DFT results

Within r2SCAN, the point defect Ga_Ir in IrAl3 [P6_3/mmc] (Ga doping level: 25%) is found to have a unit-cell edge length a of 4.333 Å, a lattice constant c of 7.667 Å, a doped-site bond distance d_avg, averaged over the 11 nearest neighbours of 2.712 Å and a per-atom volume change ΔV/V_0 of 1.898 %.
Within r2SCAN, Au substituting for Ru in hcp Ru [P63/mmc] (1 in 36) is found to have a unit-cell edge length a of 2.708 Å, a lattice constant c of 4.278 Å, a doped-site bond distance d_avg, averaged over the 12 nearest neighbours of 2.730 Å and a per-atom volume change ΔV/V_0 of 0.707 %.
Within r2SCAN, Hf2TaGe2 [P4/mbm] is found to have a unit-cell edge length a of 6.913 Å, a lattice constant c of 3.724 Å, a density of 12.75 g cm⁻³, a mean NN distance of 2.633 Å and a minimum atomic pair distance r_min of 2.552 Å.
Within PBEsol, Sr2CoPtO6 [I4/m] is found to have a unit-cell edge length a of 5.246 Å, a lattice constant c of 8.500 Å, a density of 7.458 g cm⁻³, a mean NN distance of 2.034 Å and a minimum atomic pair distance r_min of 1.838 Å.
The point defect Hf_Pd in kotulskite (palladium monotelluride) (site fraction 1/16) was studied in r2SCAN, where its unit-cell edge length a equals 4.208 Å, its lattice constant c equals 5.768 Å, its doped-site bond distance d_avg, averaged over the 8 nearest neighbours equals 2.892 Å and its per-atom volume change ΔV/V_0 equals 1.788 %.
LaPt2PdSi2 [C2/m] was studied in r2SCAN, where its unit-cell edge length a equals 7.296 Å, its cell parameter along the b axis equals 4.213 Å and its lattice constant c equals 7.063 Å.
Within r2SCAN, Ga3Al3PSb5 [Pmm2] is found to have a unit-cell edge length a of 4.275 Å, a cell parameter along the b axis of 4.277 Å and a lattice constant c of 18.12 Å.
Mn substituting for Ag (site 1 of 3) in Ag6TaNbTe8 [P-4m2] (1 in 12) was studied in r2SCAN, where its unit-cell edge length a equals 9.086 Å, its lattice constant c equals 6.400 Å, its doped-site bond distance d_avg, averaged over the 4 nearest neighbours equals 2.685 Å and its per-atom volume change ΔV/V_0 equals -0.607 %.
The point defect Mn_Mo (site 1 of 2) in Mo2GaC [R3m] (Mn doping level: 7.14%) was studied in PBEsol, where its unit-cell edge length a equals 3.001 Å, its lattice constant c equals 19.71 Å, its doped-site bond distance d_avg, averaged over the 3 nearest neighbours equals 1.998 Å and its per-atom volume change ΔV/V_0 equals -0.855 %.
Y2Pd2Al [P4/mbm] was studied in r2SCAN, where its unit-cell edge length a equals 7.482 Å, its lattice constant c equals 3.773 Å, its density equals 6.567 g cm⁻³, its mean NN distance equals 2.808 Å and its minimum atomic pair distance r_min equals 2.778 Å.
Within r2SCAN, Ti substituting for Sc in ScNbAs [P4/nmm] (1 in 8) is found to have a unit-cell edge length a of 3.841 Å, a lattice constant c of 7.416 Å, a doped-site bond distance d_avg, averaged over the 5 nearest neighbours of 2.765 Å and a per-atom volume change ΔV/V_0 of -1.213 %.
The point defect C_N in HfZrN2 [P-6m2] (C doping level: 25%) was studied in r2SCAN, where its unit-cell edge length a equals 3.188 Å, its lattice constant c equals 5.492 Å, its doped-site bond distance d_avg, averaged over the 6 nearest neighbours equals 2.279 Å and its per-atom volume change ΔV/V_0 equals 2.114 %.